Computed values

GW (G₀W₀@HSE06) run on Al2S2Te (space group I41md, no. 109) finished: computed band gap = 4.35 eV
HSE12 run on Ca2Cs4S3Te (space group Cm, no. 8) finished: computed band gap = 3.50 eV